formula, symmetry, case, theory, remark, log10 of the diffusion coefficient in m²/s at 100 °C, log10 of the diffusion coefficient in m²/s at 400 °C, log10 of the diffusion coefficient in m²/s at 800 °C, "effective activation energy of diffusivity, −kB d(ln D)/d(1/T), at 400 °C [eV]", common logarithm of the diffusion frequency factor D₀ in m²/s at 400 °C
RuAl, #221, migration of the phosphorus interstitial, r2SCAN + harmonic transition-state theory, "not checked against measurements; most of the impurity would be trapped at vacancies, so a measured diffusivity would be lower", -11.1, -9.0, -8.0, 0.35, -6.4